First-principles data

## Sc7Co2Se2 in Imm2, Bi-on-Sc substitution (next to 3 Se), on 1 of 21 sublattice sites
N12 results
density of states within about 0.4 eV of the Fermi level: 0.865 states/eV per atom

## Li2OsCl6 in R-3
PBEsol+SOC results
density of states within about 0.4 eV of the Fermi level: 0.417 states/eV per atom
largest spin moment on one atom: 1.042 μB
largest orbital moment on one atom, in size: 0.334 μB

## V2CGe in R3m
WC results
density of states within about 0.4 eV of the Fermi level: 0.680 states/eV per atom

## Cr3PdN in Pm-3m, O substituting for N, 25% O
HISS results
remark: not the ground state; doubtful
density of states within about 0.4 eV of the Fermi level: 0.300 states/eV per atom

## IrRh2Co3Ni2 in C2/m
r2SCAN results
density of states within about 0.4 eV of the Fermi level: 0.995 states/eV per atom
spin polarisation near the Fermi level: -39.49 %
largest spin moment on one atom: 2.112 μB
energy of mixing from IrRh2Ni5 and IrRh2Co5 in the I4/mmm structure: -3.374 meV/atom

## LaCu2Sb2Se2O4 in Fmmm, Ni-on-Cu substitution, on 1 of 6 sublattice sites
r2SCAN results
density of states within about 0.4 eV of the Fermi level: 0.271 states/eV per atom
spin polarisation near the Fermi level: -6.33 %
net spin moment of the cell: 1.188 μB
largest spin moment on one atom: 0.935 μB

## PtPd4Se8 in R-3m, Mo-on-Pd substitution (site 1 of 2), 6.25% Mo-doped
MS0 results
density of states within about 0.4 eV of the Fermi level: 0.389 states/eV per atom

## W5Cr3N8 in P3m1
AM05 results
density of states within about 0.4 eV of the Fermi level: 0.551 states/eV per atom
spin polarisation near the Fermi level: 20.75 %
largest spin moment on one atom: 1.822 μB

## HfTi4Zn5 in P4/mmm
HSE06 results
density of states within about 0.4 eV of the Fermi level: 0.377 states/eV per atom

## TaTi5Fe2 in P-4m2
HSE06 results
density of states within about 0.4 eV of the Fermi level: 0.873 states/eV per atom

## ordered CaIn0.5Ga0.5N in P4mm
v2-sregTM results
density of states within about 0.4 eV of the Fermi level: 0.107 states/eV per atom

## HfZr2MoC4 in R3m
HSE03 results
density of states within about 0.4 eV of the Fermi level: 0.189 states/eV per atom